Calculated properties

Compound & Space group & Functional & Result \\
\hline
Mg$_{3}$Zn$_{3}$As$_{4}$ & P3m1 & r²SCAN+rVV10 & average volume per atom 19.3 Å^3/atom \\
Cs$_{2}$HfO$_{3}$ & Cmcm & G0W0 with the Bethe-Salpeter equation (from r²SCAN) & calculated optical band gap (G0W0-BSE) 5.37 eV; energy of the lowest-lying direct excitonic state at the G₀W₀+BSE level 5.38 eV; calculated E$_{b}$ of the optical-gap exciton 0.88 eV \\
BaSrSbCl & Pnma & DFT-HSE06 & calculated E$_{g}$ (direct) 1.12 eV \\
La2IrSi2 & Pbam & DFT-PBE & crystal density 8.22 g/cm^3; formation energy ΔE$_{cp}$ relative to the most competing phases 95 meV atom⁻¹; cohesive energy per atom 5.78 eV atom⁻¹; electronic density of states at the Fermi level N(E$_{F}$) 0.52 per eV per atom \\